| Crystal | Symmetry | Case | Theory | Remark | Result |
|---|---|---|---|---|---|
| PPdSr | P213 | Co incorporated on the Pd sublattice, 1 out of 8 | HSE06 | - | electronic density of states near the Fermi level (within about 0.4 eV) 0.309 states/eV per atom |
| Y5Zr3N8 | R-3m | neutral N vacancy (next to 4 Y and 2 Zr), 32-atom cell | mBEEF | - | electronic density of states near the Fermi level (within about 0.4 eV) 0.234 states/eV per atom |
| LaPtSb | P63mc | - | OFR2 | - | electronic density of states near the Fermi level (within about 0.4 eV) 0.338 states/eV per atom |
| CSScY | R3m | Si incorporated on the C sublattice, 1 out of 13 | PBEsol | - | electronic density of states near the Fermi level (within about 0.4 eV) 0.174 states/eV per atom |
| Hf3Te2 | I4/mmm | Mo incorporated on the Hf sublattice (13-fold site), 1 out of 15 | MS-B86bl | - | electronic density of states near the Fermi level (within about 0.4 eV) 0.524 states/eV per atom |
| L12 Rh3Ta | - | - | MS-PBEl | - | electronic density of states near the Fermi level (within about 0.4 eV) 0.501 states/eV per atom |
| G-phase Al16Co7Ti6 | - | Ir incorporated on the Co sublattice (site 1 of 2), 1 out of 7 | rMS-RPBEl | - | electronic density of states near the Fermi level (within about 0.4 eV) 0.721 states/eV per atom |
| AsLuPt | P63/mmc | Si incorporated on the As sublattice, 8.33% Si doping | HLE17 | - | electronic density of states near the Fermi level (within about 0.4 eV) 0.245 states/eV per atom |
| Co2Pt | Pnma | - | r2SCAN | - | electronic density of states near the Fermi level (within about 0.4 eV) 0.814 states/eV per atom; spin polarisation in the vicinity of the Fermi level -70.86 %; largest local spin magnetic moment μ_spin 2.115 μ_B |
| As2C2HfTi3 | P3m1 | - | BLYP | - | electronic density of states near the Fermi level (within about 0.4 eV) 0.563 states/eV per atom |
| Al6Co5Pt | Cmmm | - | optB88-vdW | - | electronic density of states near the Fermi level (within about 0.4 eV) 0.513 states/eV per atom; spin polarisation in the vicinity of the Fermi level 18.02 %; largest local spin magnetic moment μ_spin 0.288 μ_B |
| HfS4Sb | - | P incorporated on the S sublattice (next to 2 Hf and 1 Sb) in a sheet, 1 out of 24 | r²SCAN+SOC | - | electronic density of states near the Fermi level (within about 0.4 eV) 0.236 states/eV per atom |
| AlAu2Ti | Fm-3m | - | r²SCAN+rVV10+SOC | - | electronic density of states near the Fermi level (within about 0.4 eV) 0.548 states/eV per atom |
| NTaZr3 | Pm-3m | - | PBEsol | - | electronic density of states near the Fermi level (within about 0.4 eV) 0.658 states/eV per atom |
| Nb2Mo2S3Se5 | P3m1 | Ta substituting for Nb (site 2 of 2), 1 in 6 | HSE06 | - | electronic density of states near the Fermi level (within about 0.4 eV) 0.365 states/eV per atom |
| Cs2F6RbTi | I4/m | - | r2SCAN | doubtful: the run may have ended in a false, metastable or unconverged electronic or spin state | electronic density of states near the Fermi level (within about 0.4 eV) 0.293 states/eV per atom; spin polarisation in the vicinity of the Fermi level 99.99 % |